| formula | case | theory | remark | log10 of the summed rate of all one-step unimolecular decomposition pathways in s⁻¹ at 100 °C | log10 of the summed rate of all one-step unimolecular decomposition pathways in s⁻¹ at 200 °C | log10 of the summed rate of all one-step unimolecular decomposition pathways in s⁻¹ at 300 °C | log10 of the summed rate of all one-step unimolecular decomposition pathways in s⁻¹ at 400 °C | temperature for a total one-step unimolecular decomposition rate of 0.01 s⁻¹ [°C] |
|---|---|---|---|---|---|---|---|---|
| gaseous Al(CH3CH2CH2CH2)(CH3)2 | N2 bath gas at 100 Pa, reactant at 10 Pa | unimolecular rate theory on PBE0-D3(BJ) | the same calculation in ωB97M-V missed its lab check on main-group rates | -3.3 | 0.2 | 2.5 | 4.1 | 130 |